r2SCAN meta-GGA gives AsIn2Pd6 (space group P-62m, hexagonal) a real part of the dielectric constant at a wavelength of 633 nm of -4.4 and an imaginary dielectric function ε2(633 nm) of 26. r2SCAN+rVV10 predicts that As2La6Sb3Te (space group C2/m, monoclinic) has a second-order elastic constant C46 of -9.8 GPa. r2SCAN meta-GGA predicts that ordered NiTe0.5Se0.5 (space group Cm, monoclinic) has an average volume of nickel atoms by Bader partitioning of 13.4 Å^3, an average volume of tellurium atoms by Bader partitioning of 28.8 Å^3 and an average volume of selenium atoms by Bader partitioning of 25.0 Å^3. r2SCAN meta-GGA predicts that Ba2CuGa3 (space group Pmm2) has a site-projected magnetic moment of Cu of 0.04 μ_B.